First-principles data

compound, system, theory, remark, "energy change of the surface reaction, each species adsorbed on its own [eV]"
BH2OCH(CH2N(CH3)2)(CH3)* → dmap* + BH2* on Ni(111), dmap: 1-dimethylamino-2-propoxide, r2SCAN+rVV10//rev-vdW-DF2, not checked against measurements, 0.16